Within MS2, a (10-10) film of NiZnSn2 (about 7 Å thick, with In for the outermost Sn) is found to have an E<sub>vac</sub> − E<sub>F</sub> of 3.93 eV.
Within r2SCAN, the (110) face of BiNa (P4/mmm) (12.0 Å thick) is found to have an E<sub>vac</sub> − E<sub>F</sub> of 3.57 eV.
The (10-10) face of ZrN (P6<sub>3</sub>/mmc) (11.0 Å thick) was studied in rev-vdW-DF2, where its E<sub>vac</sub> − E<sub>F</sub> equals 4.19 eV. Measurements on ZrN (Fm-3m) find a work function of 3.9 eV.
Within PBE+D3(BJ), an atomically thin sheet of W2HfMoS4Se4 (Pm) (1 monolayer) (remark: doubtful) is found to have an E<sub>vac</sub> − E<sub>F</sub> of 5.60 eV.
Within LDA, the (100) surface of Cs2ZrPAs (Immm) (10.4 Å film) is found to have an E<sub>vac</sub> − E<sub>F</sub> of 3.07 eV.
The (11-20) face of PtFeMn (P3m1) (3.9 Å thick) was studied in LDA (remark: doubtful), where its E<sub>vac</sub> − E<sub>F</sub> equals 5.22 eV.
The (10-10) face of AgCo (R-3m) (4.7 Å thick) was studied in LDA, where its E<sub>vac</sub> − E<sub>F</sub> equals 4.83 eV.
Within PBEsol, a (010) surface slab of GaLi<sub>2</sub> (thickness ~9 Å, Cd replacing the outermost Li atoms) is found to have an E<sub>vac</sub> − E<sub>F</sub> of 4.17 eV.
A (001) film of TiSi2 (about 8 Å thick, with V for the outermost Ti) was studied in LDA, where its E<sub>vac</sub> − E<sub>F</sub> equals 4.32 eV.
The (010) face of ordered Hf<sub>0.5</sub>Ti<sub>0.5</sub>Si<sub>2</sub> (Amm2) (7.2 Å thick) was studied in r2SCAN, where its E<sub>vac</sub> − E<sub>F</sub> equals 4.57 eV.
Within PBEsol, a two-dimensional crystal of PtHfSe<sub>3</sub>Te (remark: doubtful) is found to have an E<sub>vac</sub> − E<sub>F</sub> of 4.51 eV.
The (001) face of MnP-type NiSi (8.3 Å thick) was studied in PBEsol, where its E<sub>vac</sub> − E<sub>F</sub> equals 4.47 eV. Experimentally, NiSi (Pnma) has a work function of 4.82 eV.
Within PBEsol, the (100) face of Fe<sub>6</sub>Mn (C2/m) (13.3 Å thick) is found to have an E<sub>vac</sub> − E<sub>F</sub> of 3.93 eV.
The (0001) face of karelianite (V<sub>2</sub>O<sub>3</sub>) (9.5 Å thick) was studied in PBEsol+U (remark: doubtful), where its E<sub>vac</sub> − E<sub>F</sub> equals 2.88 eV. Experimentally, V2O3 (R-3c) has a work function of 4.9 eV (photoemission spectroscopy).
The (001) face of MoGe<sub>2</sub> (Pnma) (17.1 Å thick) was studied in rev-vdW-DF2, where its E<sub>vac</sub> − E<sub>F</sub> equals 4.13 eV.
A two-dimensional crystal of SnZrSe<sub>4</sub> (P2/m) (2 layers thick) was studied in PBE+D3(BJ), where its E<sub>vac</sub> − E<sub>F</sub> equals 5.83 eV.
Within PBE, the (010) surface of CSi4 (C2/m) (7.0 Å film) is found to have an E<sub>vac</sub> − E<sub>F</sub> of 4.49 eV.
Within PBE, the (110) face of WGeSi (I4mm) (6.9 Å thick) is found to have an E<sub>vac</sub> − E<sub>F</sub> of 4.36 eV.
A two-dimensional crystal of SnSeTe was studied in PBE, where its E<sub>vac</sub> − E<sub>F</sub> equals 5.22 eV.
Within PBE, the (11-20) face of Al<sub>3</sub>CuNi (P3m1) (6.2 Å thick) is found to have an E<sub>vac</sub> − E<sub>F</sub> of 4.56 eV.
The (11-20) face of TaP (P-6m2) (8.2 Å thick) was studied in r2SCAN, where its E<sub>vac</sub> − E<sub>F</sub> equals 4.15 eV.
Within PBE+D3(BJ), a two-dimensional crystal of ZrSeTe (P3m1) (3 layers thick) (remark: doubtful) is found to have an E<sub>vac</sub> − E<sub>F</sub> of 4.88 eV.
Within r2SCAN, the (100) surface of Ag2NiSn (Pmn21) (6.8 Å film) is found to have an E<sub>vac</sub> − E<sub>F</sub> of 4.60 eV.
Within PBE, the (11-20) face of VSe (P6<sub>3</sub>/mmc) (5.5 Å thick) (remark: not the ground state) is found to have an E<sub>vac</sub> − E<sub>F</sub> of 4.54 eV.